Computed values

aqueous [Sn(OH)5(H2O)]⁻ ion, S = 0 state in an octahedral environment by B3LYP-D4/C-PCM with no outer waters → shortest bond length from Sn to hydroxide 2.050 Å, longest bond length from Sn to hydroxide 2.063 Å, bond length from Sn to water 2.409 Å